DFT results

compound  space group  theory  result
Ge3La2Si  Imm2  r2SCAN  orbital-resolved DOS at EF for La 5d (eV⁻¹ per La atom) 0.45; orbital-resolved DOS at EF for La 4f (eV⁻¹ per La atom) 0.13; orbital-resolved DOS at EF for Ge 4s (eV⁻¹ per Ge atom) 0.084; orbital-resolved DOS at EF for Ge 4p (eV⁻¹ per Ge atom) 0.24; orbital-resolved DOS at EF for Si 3p (eV⁻¹ per Si atom) 0.23
Ag12Au5Cu  C2/m  r2SCAN  formation energy per atom -0.04 eV/atom
NaTiBr4  P2/m  r2SCAN+U+rVV10  mh* (∥ layers) 3.0 m_e; effective hole mass for density of states calculations 8.8 m_e; effective density of states for holes at T = 300 K 6.6e+20 cm^-3; energy separation to the next valence band of the same spin 0.68 eV; energy separation between the spin-up and spin-down valence-band maxima 0.69 eV
Ag4BrCl2I  I-4  r2SCAN+rVV10  average net Bader charge per Ag atom 0.50 e; average net Bader charge per I atom -0.32 e; average net Bader charge per Br atom -0.49 e; average net Bader charge per Cl atom -0.59 e